{"compound": "Y2Sc6O3", "space_group": "I4/mmm", "method": "r2SCAN", "cell volume per atom [Å³/atom]": 18.3}